DFT results

| Compound | System | Theory | Remark | Result |
|---|---|---|---|---|
| the reaction Ir(C2H5)(CO)3* → Ir(CO)3* + C2H5* on Ir(111) | - | harmonic transition-state theory on r²SCAN+rVV10//rev-vdW-DF2 | the same calculation in rev-vdW-DF2 missed its lab check on barriers; a ligand is bound by another atom than usual | base-10 logarithm of the forward reaction rate constant in s⁻¹ at 200 °C 1.3; base-10 logarithm of the forward reaction rate constant in s⁻¹ at 300 °C 3.3; base-10 logarithm of the forward reaction rate constant in s⁻¹ at 400 °C 4.6 |
| the reaction CH3CH2I* → C2H5* + I* on Ru(0001) precovered with 5.9 Cl per nm² | 1.02 nm² cell | harmonic transition-state theory on optB88-vdW//rev-vdW-DF2 | the same calculation in rev-vdW-DF2 missed its lab check on clean surfaces' barriers | base-10 logarithm of the forward reaction rate constant in s⁻¹ at 200 °C 2.3; base-10 logarithm of the forward reaction rate constant in s⁻¹ at 300 °C 4.1; base-10 logarithm of the forward reaction rate constant in s⁻¹ at 400 °C 5.4; common logarithm of the rate constant of the back reaction in s⁻¹ per site, at 300 °C and unit coverages -3.5 |
| the reaction (CH3)2NNH2* → CH3N(CH2)NH2* + H* on Rh(111) precovered with 6.0 Cl per nm² | 1.01 nm² cell | harmonic transition-state theory on RPBE//rev-vdW-DF2 | may be too fast, as any rise to the separated fragments isn't counted | base-10 logarithm of the forward reaction rate constant in s⁻¹ at 200 °C 5.1; base-10 logarithm of the forward reaction rate constant in s⁻¹ at 300 °C 6.5; base-10 logarithm of the forward reaction rate constant in s⁻¹ at 400 °C 7.5 |
| elementary step AlH3Cl* → AlH3* + Cl* on the Al/Cu-terminated θ-CuAl2(101) surface | - | harmonic transition-state theory on optB88-vdW//rev-vdW-DF2 | the same calculation in rev-vdW-DF2 missed its lab check on barriers | base-10 logarithm of the forward reaction rate constant in s⁻¹ at 200 °C 11.2; base-10 logarithm of the forward reaction rate constant in s⁻¹ at 300 °C 11.4; base-10 logarithm of the forward reaction rate constant in s⁻¹ at 400 °C 11.6; common logarithm of the rate constant of the back reaction in s⁻¹ per site, at 300 °C and unit coverages 9.6 |